Simulation summary

| formula | symmetry | system | method | remark | result |
|---|---|---|---|---|---|
| amorphous Ga-Zn-O with Ga:Zn = 1:1 | - | O atom (of a hydroxyl; neighbours Zn at 1.89 Å (which has 2 O), Zn at 1.97 Å (4 O); H at 0.984 Å; 0.98 Å from the defect) at interstitial H (charge -1; as a hydroxyl; nearest metals Zn at 2.3 Å, Zn at 2.4 Å, Ga at 2.6 Å, Zn at 2.9 Å and Ga at 2.9 Å) | LAK ΔSCF on r2SCAN geometries | a learned potential made the glass; metals trap two of the electrons; includes a lasting rearrangement of the glass; without the cell's charged background, about 0.2 eV higher per unit of positive charge | O 1s core-level shift (CLS) from the mean O binding energy in the pristine film 0.95 eV |
| Zr adatom at a close-packed Rh(100) step | - | - | transition-state theory on PBEsol | the same calculation in r2SCAN+rVV10 missed its lab check on barriers | Γ_hop per path for step descent at 25 °C 1.9e-14 s⁻¹; Γ_hop per path for step descent at 100 °C 3.2e-09 s⁻¹; Γ_hop per path for step descent at 250 °C 0.0029 s⁻¹; Γ_hop per path for step descent at 400 °C 5.9 s⁻¹ |
| transition state of the gas-phase ligand exchange RhCl3 + Al(N(CH3)2)3 → Rh(N(CH3)2)Cl2 + Al(N(CH3)2)2Cl | - | step 2 of 2 along the singlet reaction coordinate | ωB97X-D3(BJ) | spin-contaminated | absolute value of the imaginary frequency 294 1/cm; sum of Hirshfeld charges on the atoms of the first reactant -0.28 e; magnitude of the net spin population on the first reactant's atoms 0.57 |
| W diffusion along the coincidence interface of Mo(001) with TiN(001) | - | surface cell ratio 8:9, misorientation 45°, ε1 = -0.7% and ε2 = -0.7% in TiN | r2SCAN | this method missed its lab check; an idealized interface | W–V pair migration energy along [010] (Mo sites) 2.02 eV; W–V pair migration energy along [-100] (Mo sites) 2.02 eV; W interstitial(cy) migration barrier along [010] 1.90 eV; W interstitial(cy) migration barrier along [-100] 1.90 eV |
| HfZrO4 | Pc | La on Zr's site, polar orthorhombic phase, Hf and Zr in alternate (001) planes, charge +1, spin 1, about C1 symmetry, nucleus: Hf with 7 O at 2.02 to 2.27 Å, 8.31 Å from the atom with the most spin | r2SCAN on HSE06 geometries | a lower, rearranged state exists; the defect's images may have set the spin's place | net spin within the atom's Voronoi cell 0.007 electrons |
| tetragonal SrTiO3 | I4/mcm, tetragonal | chromium atom occupying a titanium lattice site (Cr_Ti), charge +1, spin 1/2, about C1 symmetry, nucleus: Cr with 6 O at 1.75 to 2.11 Å, part of the defect and with the most spin | DD-PBE0 on HSE06 geometries | transition-metal guests' couplings missed their lab check; some of the distortion may be the host's own; the orbital term is left out, and may be large | A_iso(⁵³Cr) 27.6 MHz; chromium-53 anisotropic hyperfine coupling T (A∥ = a_iso + 2T) 25.9 MHz |
| amorphous In-Zn-O with In:Zn = 2:1 | - | O atom (bonded to 3 In and 1 Zn; 3.12 Å from the defect) at an O vacancy (charge 0; the missing O was bonded to 3 In; nearest metals In at 1.9 Å, In at 2.0 Å, In at 2.5 Å, Zn at 3.0 Å and Zn at 3.1 Å) | r2SCAN | such values missed their lab check; a learned potential made the glass | NQCC C_Q for ¹⁷O 4.87 MHz; ηQ 0.24 |
| reaction Al(Me-amd)Cl2* → Al(Me-amd)Cl* + Cl* on Al/Cu-terminated θ-CuAl2(101) | - | Me-amd: N,N'-dimethylacetamidinate | optB88-vdW//rev-vdW-DF2 | this method puts whole depositions too far uphill | ΔEr (each adsorbed species calculated separately) 0.12 eV |
| O vacancy–F complex in the interface region of Al2O3 on 4H-SiC(0001) | - | 0.8 Å into the amorphous Al2O3 from interface 1, the Si face (0001) of 4H-SiC against Al2O3 | HSE06 | one site in one model; a metastable level; includes a wider rearrangement of the stack; this method missed its lab check | (0/-1) charge transition level above the VBM of 4H-SiC 2.26 eV |
| zinc-blende AlAs | F-43m | interstitial H, charge +1 | r2SCAN + T-matrix | not checked against measurements; the defect's scattering is probably a little low; a charged defect's resonance can depend on the cell's size; rough, as an atom is too loosely held to be harmonic | lowest phonon resonance frequency (sharp or broad resonance) in the scattering phase shifts 1.9 THz |
| alpha-Al2O3 | - | carbon-zirconium pair (C_O–Zr_Al), ground-state configuration in each charge state | r2SCAN | the supercell may bias an open shell's anisotropy; not checked against measurements | slope of the defect formation energy versus biaxial strain in the (001) plane (tensile positive) for charge state 0 -431 meV/%; minimum ∂E_form/∂ε over orientations, uniaxial tension along [100] with lateral relaxation, charge state 0 -163 meV/%; highest slope of formation energy vs. tensile strain among defect orientations, uniaxial stress along [100], charge 0 -141 meV/% |
| lone vanadium atom on a free-standing one-layer 1H-WSe2 membrane with a small pore of two neighbouring missing Se columns | - | - | r2SCAN+rVV10 | this method missed its lab check | Eb at the lowest-energy site, relative to the free atom (positive = bound) 4.28 eV; ΔETS for atom permeation, referenced to the gas-phase atom -3.21 eV; energy at the most stable site relative to bulk V 0.63 eV; formation energy of the pass-through transition state, referenced to bulk V 1.71 eV; most favorable site energy, adatom on the perfect sheet as reference -2.74 eV; energy at the through-sheet saddle point with respect to an adatom on the defect-free sheet -1.66 eV |
| Ce-doped layered hexagonal Zn0.67Mg0.33O with charge-compensating cation vacancies (Ce on 4.17%, vacancies on 4.17% of cation sites), layers held flat | - | σ = 0, single SQS configuration, Zn28Mg16Ce2O48 | r2SCAN+rVV10 | - | average volume per cation 22.75 Å³; lattice parameter ratio c/a 1.268 |
| cyclo[CH2CH2CHCHCH2CHCHCH](ads) → cyclo[CH2CH2CHCHCHCHCHCH](ads) + H(ads) on Al/Cu-terminated CuAl(001) (η2 phase, axes b < c < a) | - | - | RPBE//rev-vdW-DF2 | - | forward activation barrier from the adsorbed reactant 0.89 eV |
| InGaZnO4 | P2/m | Sn on Ga's site next to a vacancy of Ga, with its cations ordered, net spin 1 μB at charge +1 and 2 μB at charge 0, in a metastable form at charge +1 | DD-r2SCAN | may be a broken-symmetry spin state; one charge is never the lowest (negative U); the spin is unsure; the carrier's state changes on the way, so the curve is extrapolated; from an extrapolated curve; such barriers missed their lab check, and real ones can be far lower | classical electron trapping barrier from configuration-coordinate potential energy curves, defect charge +1 before capture 0.53 eV |
| bilayer of GaSe-type In2SeTe (Se-In-In-Te from the bottom) sliding from AbbA BaaB to AbbA CbbC stacking | - | stacking sequence read from the bottom up, capital letters denote anions | r2SCAN+rVV10 | - | lattice constant set equal to that of the freestanding monolayer 4.154 Å |
| K on Ir's site in amorphous Ir45Ta55 | - | mean over sites | r2SCAN | a learned potential made the glass | atoms-in-molecules (AIM) charge on K 0.48 e; volume enclosed by the zero-flux surfaces around K 12.8 Å³; μ(K) 0 Bohr magnetons; minimum interatomic distance to K 2.69 Å |
| α-cristobalite SiO2(101) slab bearing 4.9 single silanols (≡Si-OH) per square nanometer of surface | - | band of the Zn-O stretch of O bonded to Hf and Zn (mixed with the bend of OH bonded to Hf and Si; the lower in wavenumber of 2 such; one mode per cell) at the reacting site after the step Hf-O-H* + ZnEt2 → Hf-O-ZnEt* + C2H6 (earlier: HfCl4 binds at O-H and loses Cl as HCl, then H2O replaces the grafted group's Cl with OH, releasing HCl (three times)), slab model with a cell area of 1.6 nm² | rev-vdW-DF2 | such values missed their lab check in r2SCAN+rVV10; the product may have lower forms; less sure, as it couples to atoms that were held | band position (harmonic approximation) 455 1/cm |
| amorphous In-Ga-Zn oxide (In:Ga:Zn = 10:1:1) | - | O atom (bonded to 2 In and 1 Ga; 3.29 Å from the defect) at an O vacancy holding one H (charge +1; as H on metal; the missing O was bonded to 3 In and 1 Zn; nearest metals In at 2.2 Å, In at 2.3 Å, Zn at 2.7 Å, In at 2.7 Å and Zn at 3.6 Å) | r2SCAN | such values missed their lab check; a learned potential made the glass | NQCC C_Q for ¹⁷O 4.52 MHz; ηQ 0.48 |
| Ca/Hf co-substituted Al0.67Sc0.33N in the layered hexagonal phase, kept flat, with cation-site fractions of 8.33% and 8.33%, respectively | - | σ = 0, single SQS configuration, Al24Sc16Hf4Ca4N48 | r2SCAN+rVV10 | - | effective coordination of Ca atoms 4.9; average bond length lav of Ca 2.281 Å; effective coordination of N atoms 4.4; average bond length lav of N 2.053 Å |
| amorphous Al2O3 on amorphous InGaZn4O7 | - | O atom (bonded to 3 Al at 1.73 to 1.82 Å; 3.3 Å from the defect's centre; 4.1 Å into the amorphous Al2O3 from the interface) at an O vacancy with 2 N in place of 2 O beside it (charge +5; spin moment 1 μB; 0.9 Å into the amorphous Al2O3 from the interface) in a stack | PBEsol ΔSCF on HSE06 geometries | atoms' shifts narrowly missed their lab check; one small model of the interface; the mean of any spin-split line; includes a wider rearrangement of the stack; atoms move off their sites | ΔEB(O 1s) relative to the same atom in the defect-free system 2.38 eV |
| otherwise H-saturated 3C-SiC(001)-2×1 slab | - | reaction SiH4(g) → SiH3* + H* (dissociative adsorption) at the two atoms of one dimer (bare Si and bare Si), 1.52 nm² simulation cell | transition-state theory on HSE06-D3(BJ)//r2SCAN+rVV10 | r2SCAN+rVV10 missed its lab check on barriers | base-10 logarithm of the per-site rate (s⁻¹, per free site) of barrier crossing from the gas at 1 Torr and 1350 °C 4.7; base-10 logarithm of the per-site rate (s⁻¹, per free site) of barrier crossing from the gas at 1 Torr and 1600 °C 4.5; lg(k/s⁻¹), adsorbed state → TS, at 1100 °C 12.1; lg(k/s⁻¹), adsorbed state → TS, at 1350 °C 12.2; lg(k/s⁻¹), adsorbed state → TS, at 1600 °C 12.2 |
| bare GaAs(110) slab | - | etch step *GaCl2 + Cl2(g) → *GaCl2-Cl + Cl (on 1 As), where Cl is shared with Ga (Cl2 splitting its Cl-Cl bond; once the site has reacted with 2 Cl2), lateral cell size: 1.35 nm² | r2SCAN+rVV10 | its k-points omit Γ, so the gap may be too wide | E_HOMO − E_vac of the slab before reaction -6.20 eV; lowest unoccupied orbital energy of the initial slab on the absolute vacuum scale -4.49 eV |
| K substituting for Nb in amorphous NbN | - | site-averaged | RPBE on r2SCAN geometries | not checked against measurements; a learned potential made the glass; only 1 site gave a value; sites were chosen for an easy hop of the host's atom | energy barrier for hopping into an adjacent Nb vacancy 0.46 eV; ΔQ relative to Nb self-diffusion (ΔEm − Eb, vacancy mechanism, Eb > 0 for attraction) -1.68 eV |
| zinc-blende ZnS | F-43m | Si on Zn's site, with the pure elements as reservoirs | HSE06 | not checked against measurements | formation energy with the Fermi level at midgap 2.10 eV; most stable charge state with the Fermi level at midgap 2 e; defect formation energy at the valence band maximum (q = +2) -1.28 eV; defect formation energy at the valence band maximum (q = 0) 3.50 eV |
| TaF5 on Si-terminated TaSi2(10-12) with 6.5 preadsorbed CH3 per nm² | - | periodic surface cell of 1.53 square nanometres | optB88-vdW//rev-vdW-DF2 | the same calculation in rev-vdW-DF2 missed its lab check on clean surfaces; the surface itself rearranges | binding energy to the surface (negative if bound) -0.59 eV |
| alpha-Ge | - | substitutional platinum atom (Pt_Ge), at the measured lattice, charge 0, atom: Pt with 4 Ge at 2.38 to 2.39 Å, part of the defect | r2SCAN | the ground state's spin is unsure | ground-state q_Bader(Pt) -0.80 e |
| perovskite (BaTiO3)_8 containing 2 Ba-site Ca and 2 Ti-site Zr | - | one SQS configuration, stress-free cell, SG Cm, axes ordered a ≤ b ≤ c (pseudocubic), single domain, 0 K, fixed strain | LDA | the same calculation in r2SCAN+rVV10 missed its lab check; functionals disagree over twofold along one direction; the cell is polar, so this may be a frozen ferroelectric's response | average static dielectric constant 123; static dielectric tensor component εaa 171; εb(0) 171; static dielectric constant along c 27.0 |
| gaseous Ru(chd) | - | name: (1,3-cyclohexadiene)ruthenium | binary-encounter-Bethe (BEB) theory on Hartree-Fock orbitals with an ωB97M-V threshold | not checked against measurements | total ionisation cross section σ_ion for 8 eV electrons 0.456 Å² |
| tetragonal Al3Hf intermetallic | I4/mmm, tetragonal | freestanding (001) thin film (t = 0.66 nm), D022-ordered, 3-monolayer slab, Al termination at both surfaces, T = 300 K, current parallel to [110] | RPBE on rescaled r2SCAN geometries | not checked against measurements | Sharvin conductance per unit width 4.83 G₀/nm; ballistic Landauer conductance per cross-sectional area G/A 0.556 ×10¹⁵ S/m²; (G_bal/A)/(G_bal/A)_bulk 1.22; σ/σ_bulk (same constant τ) 0.885 |
| transition state in the aqueous cleavage of the Ge-H bond of Ge(GeH3)(SiH3)2-H (a cluster model of SiGe) by OH⁻ | - | 3 further explicit waters, etchant at 1 mol/L, direct path with no adduct; at this point: Ge-O forms, Ge-H breaks and H transfer | ωB97M-V/SMD//B3LYP-D4 | - | WBI(Ge–H_leaving) 0.14; net atomic charge of the germanium centre from intrinsic atomic orbitals 0.30 e; net atomic charge of the leaving H from IAO population analysis -0.29 e; Wiberg bond order (WBO) of the forming germanium–oxygen bond 0.59 |
| bare Mo(110) surface | - | band of the up-and-down vibration of H bonded to three Mo (mixed with the in-plane vibration of H bonded to three Mo; one mode per cell) at the reacting site after the step N2H4 → NHNH2* + H* (N2H4 dissociates at a bond to H), slab model with a cell area of 1.1 nm² | PBEsol | such values missed their lab check in r2SCAN+rVV10; the product may have lower forms | band position (harmonic approximation) 1168 1/cm |